Cd5TeSe4 (P3m1), interstitial Ca | a hydrogen-like model (on r2SCAN+rVV10's band mass) (remark: a hydrogen-like estimate) | donor ionisation energy (EC − ED) 0.02 eV | energy separation between the deepest defect level and the nearest band edge 0.07 eV
S₃Sb₈Se₉ (P1̄), vanadium incorporated on the antimony sublattice | r2SCAN+rVV10, against HSE06's band edges | donor ionisation energy (EC − ED) 0.86 eV | acceptor charge transition level referenced to the VBM 0.89 eV | energy separation between the deepest defect level and the nearest band edge 0.63 eV | defect PL peak position 0.41 eV | defect capture barrier Eb (classical) 0.09 eV